{"formula": "GeSb₂Te₄", "sg": "R3m, #160", "case": "Mg-for-Sb substitution (site 2 of 2), sublattice concentration 1/8", "xc": "r²SCAN+rVV10", "lattice constant a [Å]": 4.223, "length of lattice vector c [Å]": 41.61, "mean dopant–neighbour distance over the 6 closest atoms [Å]": 2.970, "per-atom volume change ΔV/V_0 [%]": -2.063}
{"formula": "GaAlN₂", "sg": "P3m1, #156", "xc": "GGA-PBE", "lattice constant a [Å]": 3.164, "length of lattice vector c [Å]": 15.51}
{"formula": "V3B2", "sg": "P4/mbm", "case": "Ti substituting for V (6-fold site), 1 in 18", "xc": "r2SCAN meta-GGA", "lattice constant a [Å]": 5.725, "length of lattice vector c [Å]": 3.019, "mean dopant–neighbour distance over the 6 closest atoms [Å]": 2.303, "per-atom volume change ΔV/V_0 [%]": 0.986}
{"formula": "Bi2Si3O9", "sg": "P63/m", "case": "Pb substituting for Bi, 1 in 4", "xc": "GGA-PBEsol", "lattice constant a [Å]": 6.776, "length of lattice vector c [Å]": 9.692, "mean dopant–neighbour distance over the 3 closest atoms [Å]": 2.260, "per-atom volume change ΔV/V_0 [%]": 0.294}